Calculated properties

With rev-vdW-DF2//r2SCAN+rVV10, we obtain for hydroxylated MgO(111), with 13.1 bridging OH per nm², after adsorbing 2.2 HCl per nm² (0.92 nm² cell) a modification-induced vacuum level shift, measured against the potential deep inside the slab of 2.54 eV.

With rev-vdW-DF2//r2SCAN+rVV10, we obtain for the GaN (0001) face bearing NH3 on one in four first-layer Ga atoms and NH2 on all the others, once Cl has displaced 1.0 NH2/nm² (1.05 nm² cell) (remark: the polar slab has an unscreened field) a modification-induced vacuum level shift, measured against the potential deep inside the slab of 0.29 eV.

With rev-vdW-DF2//r2SCAN+rVV10, we obtain for initially bare (110)-oriented GaAs after a surface uptake of 4.4 × 10¹⁴ HBr/cm² (1.35 nm² cell) (remark: r2SCAN+rVV10 missed its lab check on level shifts) a modification-induced vacuum level shift, measured against the potential deep inside the slab of 0.92 eV.

Calculations on Si(100)-p(2×2) + 1.7 N/nm², adsorbed on the bare buckled-dimer surface (1.18 nm² cell) with r2SCAN+rVV10 (remark: a rebuilt layer, which a real surface needn't reach; this method missed its lab check on level shifts) yield a modification-induced vacuum level shift, measured against the potential deep inside the slab of -0.10 eV.

With rev-vdW-DF2//r2SCAN+rVV10, we obtain for the rearranged F,NH-containing a-Si3N4 surface after adsorption of 3.4 HF molecules per nm² (1.16 nm² cell) (remark: a rebuilt layer, which a real surface needn't reach; one patch of a glass that a learned potential made) a modification-induced vacuum level shift, measured against the potential deep inside the slab of -0.38 eV.

With RPBE//r2SCAN+rVV10, we obtain for bare hexagonal La2O3(0001) after exchange of 7.5 O/nm², each for 2 Cl (1.20 nm² cell) (remark: a rebuilt layer, which a real surface needn't reach) a modification-induced vacuum level shift, measured against the potential deep inside the slab of 1.69 eV.

Calculations on (2×1)-reconstructed Ge(100) carrying one H on every dimer atom and 3.1 adsorbed HCl/nm² (1.28 nm² cell) with HSE06//r2SCAN+rVV10 (remark: a rebuilt layer, which a real surface needn't reach; r2SCAN+rVV10 missed its lab check on level shifts) yield a modification-induced vacuum level shift, measured against the potential deep inside the slab of 0.96 eV.

With RPBE//r2SCAN+rVV10, we obtain for hydroxylated m-ZrO2(001) (7.5 bridging OH/nm²) after adsorption of 0.9 HF/nm² (1.07 nm² cell) a modification-induced vacuum level shift, measured against the potential deep inside the slab of 0.06 eV.